formula & system & method & remark & result \\
\hline
isolated neutral Sc–Xe atom pair & spin-polarized (unrestricted), lowest state found & scalar-relativistic r2SCAN & - & ⟨S²⟩(R = 1.2 Å) 8.76; ⟨S²⟩(R = 1.3 Å) 3.76; ⟨S²⟩(R = 1.4 Å) 3.76; ⟨S²⟩(R = 1.5 Å) 0.76; ⟨S²⟩(R = 1.6 Å) 0.76; ⟨S²⟩(R = 1.8 Å) 0.78 \\
clean GaN(000-1)-2×2 with Ga adatoms & reaction C3H8(g) → CH(CH3)2* + H* (dissociative adsorption; CH(CH3)2 goes to the Ga adatom and H to the N rest atom) at an adatom and the nearest rest atom (bare Ga and bare N), 1.05 nm² cell & r2SCAN+rVV10 & - & TS distance between the C and Ga atoms that become bonded 2.31 Å; TS distance between the H and N atoms that become bonded 1.39 Å; R(C-H) in the transition-state geometry, bond broken 1.43 Å; lower-bound estimate of the transition structure's imaginary frequency 1499 cm-1 \\
elementary step Al(CH3)2* + RuCl2(CO)3* → Al(CH3)2Cl* + RuCl(CO)3* on Al-terminated RuAl(100) & - & RPBE//rev-vdW-DF2 & this method puts whole depositions too far uphill & reaction energy E$_{rxn}$, non-interacting separate adsorbates -0.91 eV \\
CH$_2$C(C)C(C)CH$_2$* dissociation to 2 CH$_2$CC* on Ru(10$\bar{1}$5) & - & r2SCAN+rVV10//rev-vdW-DF2 & not checked against measurements & reaction energy E$_{rxn}$, non-interacting separate adsorbates -0.59 eV \\
C substituting for Si at the coincidence interface of tetragonal MoSi2(110) with Ti-terminated TiN(111) & one solute atom per 0.71 nm², matched at 4:9 surface cells, rotated by 0.1°, TiN strained by 0.9% and 0.6% & DFT (PBEsol) & the same calculation in r2SCAN missed its lab check; an idealized interface, with no sites tried inside the TiN; the conductor would break within itself first & solute-induced change in the work of separation per solute atom in the Rice-Wang model, solute on the MoSi$_2$ side after fracture (negative = embrittling) 0.35 eV \\
non-crystalline InGaZnO$_4$ carrying 6.9 OH per nm² of surface & N atom (bonded to 2 C and Zr, and to Ga of the surface; N-C 1.47 to 1.48 Å, N-Zr 2.26 Å, N-surface Ga 2.07 Å) of intact adsorbed ZrCp(NMe2)3, at a coverage of 0.86/nm² & HSE06 ΔSCF on r2SCAN+rVV10 geometries & not checked against measurements; one small patch, and a learned potential made the glass; the surface is metastable, as it has a lower form; at best metastable, as a reacted form is lower & N 1s core-level shift relative to N bonded to 2 C and Zr in gas-phase ZrCp(NMe2)3 0.98 eV \\
amorphous SiO2 with 4.1 OH per nm² & MoF6 adsorbed on a full inhibitor layer of ethanol (bound by EtOH + OH* → C2H5O* + H2O; 3.4 per nm²), 1.45 nm² cell & transition-state theory on r2SCAN+rVV10 & not checked against measurements; one patch of a glass that a learned potential made; the slab has a lower form; with estimated vibrations & log10 of the molecular desorption rate constant in s⁻¹ at 250 °C 12.6 \\
Cd-substituted m-phase Hf$_{0.5}$Zr$_{0.5}$O$_2$ (P21/c) with a Cd cation fraction of 9.38% and a compensating O-vacancy fraction of 4.69% & unstressed, disorder represented by a single Zr$_{15}$Hf$_{14}$Cd$_3$O$_{61}$ quasirandom cell & r2SCAN meta-GGA & - & mean static relative permittivity at constant strain 19.1; ε$_{min}$^S (static, smallest principal value) 16.8; intermediate principal static dielectric constant at constant strain 19.7; maximum principal value of the clamped static dielectric tensor (constant strain) 20.9 \\